Q: What does PET-MAD-S 1.6 (machine-learned potential) give for rhombohedral Al1 Cu1 Te2 (R3̄m) (remark: without LO-TO splitting)?
A: The highest zone-center phonon frequency is 267 cm⁻¹.

Q: What does PBE give for trigonal Co1 Cu1 (P3m1)?
A: The density of states within about 0.2 eV of the Fermi level is 0.572 states/eV per atom, the mean Fermi velocity is 4.517 10⁵ m/s, the spin polarisation near the Fermi level is -43.60 %, the largest spin moment on one atom is 1.647 μB, the Drude plasma energy (mean over directions) is 6.344 eV and the Drude plasma energy (in the basal plane) is 6.718 eV.

Q: What does SevenNet-0 (machine-learned potential) give for rhombohedral Al1 Bi2 O6 Sc1 (R3)?
A: The bulk modulus is 102 GPa.

Task: estimate the PBEsol result for rhombohedral As1 In4 P1 Sb2 (R3m) (biaxially strained by +2% in the (0001) plane).
Answer: volume 31 Å³ per atom